DFT (r2SCAN) run on Zn3Al2 (R-3m) finished: modulus of elasticity in shear = 36 GPa, Young's modulus = 94 GPa